With scalar-relativistic r²SCAN, we obtain for a pair of neutral Si and Ir atoms in vacuum (lowest-energy spin-unrestricted solution found) a net number of unpaired spins (1.2 Å apart) of 1, a net number of unpaired spins (1.3 Å apart) of 1, a net number of unpaired spins (1.4 Å apart) of 1, a net number of unpaired spins (1.5 Å apart) of 1, a net number of unpaired spins (1.6 Å apart) of 1 and a net number of unpaired spins (1.8 Å apart) of 1.
With scalar-relativistic r²SCAN, we obtain for a pair of neutral O and Y atoms in vacuum (lowest-energy spin-unrestricted solution found) a net number of unpaired spins (0.45 Å apart) of 3, a net number of unpaired spins (0.5 Å apart) of 3, a net number of unpaired spins (0.6 Å apart) of 3, a net number of unpaired spins (0.7 Å apart) of 1, a net number of unpaired spins (0.8 Å apart) of 1 and a net number of unpaired spins (0.9 Å apart) of 1.
With scalar-relativistic r²SCAN, we obtain for a pair of neutral Fe and Cs atoms in vacuum (lowest-energy spin-unrestricted solution found) a net number of unpaired spins (1.3 Å apart) of 1, a net number of unpaired spins (1.4 Å apart) of 1, a net number of unpaired spins (1.5 Å apart) of 1, a net number of unpaired spins (1.6 Å apart) of 1, a net number of unpaired spins (1.8 Å apart) of 1 and a net number of unpaired spins (2 Å apart) of 3.
Calculations on a pair of neutral Mo and Hf atoms in vacuum (lowest-energy spin-unrestricted solution found) with scalar-relativistic PBE0 (remark: unlike r2SCAN's) yield a net number of unpaired spins (1.6 Å apart) of 0.00.